Within DFT-r2SCAN, AlPdRhZr (space group I-4m2, #119) is found to have a lattice parameter along the a axis of 4.176 angstrom and a c of 7.334 angstrom.
The (001) surface of YBiO4 (space group P2/c) (8.2 Å film) was studied in DFT-r2SCAN, where its ionization energy equals 7.55 eV.
A Sn_{Ge} center in Zn2GeO4 (space group I4_1/amd, #141) (1 in every 4 substituted) was studied in DFT-HSE06 (remark: doubtful), where its theoretical maximum gap around the Fermi energy equals 3.029 eV. Experiment gives undoped Zn2GeO4 (R-3) a band gap of 4.68 eV.
Within HSEsol, a neutral V_{As} center in CuCaAs (space group P-6m2, #187) (24-atom host supercell) is found to have a DOS within ~0.4 eV of E_F of 0.214 states/eV per atom.